DFT results

formula & space group & functional & result \\
\hline
Ti-Nb-Pt compound Ti$_2$Nb$_6$Pt & #12 & DFT-r2SCAN & density of states at the Fermi level with spin-orbit coupling 1.09 per eV per atom; atomization energy per atom with SOC 6.05 eV/atom \\
WRuP & Pnma & DFT-r2SCAN & density of states at the Fermi level with spin-orbit coupling 0.71 per eV per atom; atomization energy per atom with SOC 6.04 eV/atom \\
Eu-Cd-Tl-Pb compound Eu$_4$Cd$_2$TlPb & #123 & DFT-r2SCAN & density of states at the Fermi level with spin-orbit coupling 0.77 per eV per atom \\
potassium uranium plutonium telluride K$_2$U$_2$PuTe$_6$ & #12 & r2SCAN+rVV10 & density of states at the Fermi level with spin-orbit coupling 0.40 per eV per atom \\
Sc-Hf-Zr compound Sc$_4$Hf$_2$Zr & #71 & DFT-r2SCAN & density of states at the Fermi level with spin-orbit coupling 0.83 per eV per atom; atomization energy per atom with SOC 4.76 eV/atom \\
HfZrTiNi$_3$PdAs$_4$ & #6 & DFT-r2SCAN & density of states at the Fermi level with spin-orbit coupling 0.13 per eV per atom \\
Hf-Rh-Al compound Hf$_2$Rh$_3$Al & #164 & DFT-r2SCAN & density of states at the Fermi level with spin-orbit coupling 0.53 per eV per atom; atomization energy per atom with SOC 6.23 eV/atom \\
Ti-Ir-Ga compound Ti$_4$IrGa & #12 & DFT-r2SCAN & density of states at the Fermi level with spin-orbit coupling 0.65 per eV per atom \\
zinc gold oxide ZnAuO$_2$ & #166 & DFT-r2SCAN & density of states at the Fermi level with spin-orbit coupling 0.64 per eV per atom \\
HfCoRu2C & P4/mmm & DFT-r2SCAN & density of states at the Fermi level with spin-orbit coupling 0.26 per eV per atom; atomization energy per atom with SOC 6.40 eV/atom \\
potassium uranium plutonium sulfide K$_2$UPuS$_4$ & #10 & r2SCAN+rVV10 & density of states at the Fermi level with spin-orbit coupling 0.31 per eV per atom \\
Au-Zn-In compound Au$_6$Zn$_8$In & #148 & DFT-r2SCAN & density of states at the Fermi level with spin-orbit coupling 0.30 per eV per atom \\